Cs2ScCl5 (P4/mmm) was studied in WC, where its cell volume per atom equals 34 Å3/atom. BaCa2F6 (Immm) was studied in optB88-vdW, where its formation enthalpy equals -4.2 eV/atom. Hf2VAu (P4/mmm) was studied in rSCAN, where its Fermi velocity averaged over the Fermi surface equals 3.438 10⁵ m/s. Within DFT-HSE06, Nb4CN (P-3m1) is found to have a c33 of 459.5 GPa, a c44 of 115.7 GPa, a Poisson's ratio (Hill) of 0.281, a longitudinal sound velocity vl (polycrystalline) of 7.314 km s⁻¹, a polycrystalline transverse sound velocity of 4.033 km s⁻¹ and a ΘD (elastic) of 559.7 K. Within PET-OMat-S (machine-learned potential), W2Au3Zn (P4/mmm) is found to have a Hill-averaged shear modulus GH of 43.33 GPa, a VRH-averaged elastic modulus E of 119.8 GPa, a c11 of 252.6 GPa, a c12 of 116.9 GPa, a c13 of 154.4 GPa and a c33 of 182.9 GPa. Within DFT-r2SCAN, AlBiO3 (C2/m) (+2% equibiaxial strain in (001)) is found to have a computed minimum direct band gap of 3.545 eV. Within DFT-r2SCAN, NaGaPH (P3m1) is found to have a computed minimum direct band gap of 2.747 eV. BaFe2PAs (I4mm) was studied in PET-OMat-S (machine-learned potential), where its formation enthalpy equals -0.7 eV/atom.